Calculated properties

CaSr8Ba6 in R-3, (10-11) facet, 8.6 Å film
functional: r2SCAN meta-GGA
mean distance to the nearest neighbour: 4.143 Å
distance between the film's outermost nuclei: 7.742 Å
shortest distance between two atoms: 4.040 Å